First-principles data

Within the study of adsorption in BEEF-vdW (on RPBE's structures), the (10-12) surface of TbOs<sub>2</sub> (P6<sub>3</sub>/mmc) is found to have a spread of the adsorption energy of O over BEEF-vdW's ensemble of 0.19 eV, a spread of the adsorption energy of N over BEEF-vdW's ensemble of 0.28 eV and a spread of the adsorption energy of N less that of O over BEEF-vdW's ensemble of 0.38 eV.
The (121) surface of MnNi<sub>4</sub> (I4/m) was studied in the study of adsorption in BEEF-vdW (on RPBE's structures), where its spread of the adsorption energy of O over BEEF-vdW's ensemble equals 0.23 eV.